formula  case  method  average Bader charge per Sc atom [e]  average Bader charge per Hf atom [e]  average Bader charge per V atom [e]  average Bader charge per O atom [e]
HfO2 with the monoclinic P21/c structure and dual cation substitution by Sc (6.25%) and V (6.25%)  no applied stress, one SQS realization with cell contents Hf28Sc2V2O64  r2SCAN+rVV10  2.12  2.72  2.36  -1.33